Simulation summary

InGa₅P₂As₄ in P3m1, No. 156 / r²SCAN / lattice constant a 3.991 Å / length of lattice vector c 19.83 Å / volumetric mass density 5.009 g/cc / average nearest-neighbor distance 2.430 Å
LiLuNiSi in F4̄3m, No. 216 / GGA-PBEsol / average electron effective mass 0.67 m_e
USn₃ in P4/mmm, No. 123, +1.5% (110) biaxial strain / HSE / density of states within about 0.4 eV of the Fermi energy 0.440 states/eV per atom
NbV5 in P-3m1 / OFR2 / mean atomic volume 14 Å^3/atom